Simulation summary

InPd3 [Pm-3m] (biaxial ε_∥ = +1.5%, (111) plane) was studied in DFT-PBEsol (remark: without LO-TO splitting), where its highest Γ-point phonon frequency equals 199 1/cm.

Within DFT-r2SCAN, L12 Rh3Sc (remark: without LO-TO splitting) is found to have a highest Γ-point phonon frequency of 239 1/cm.

Within r2SCAN+D3(BJ), TaAu3SeTe3 [R3m] is found to have a volume of 29.3 Å³ per atom.

Within optPBE-vdW, YSc2InN4 [Pmm2] (-2% biaxial strain in the (010) plane) is found to have a strain-induced change in total energy of 12.24 meV/atom and an average in-plane normal stress (+ tensile, − compressive) of -7.905 GPa.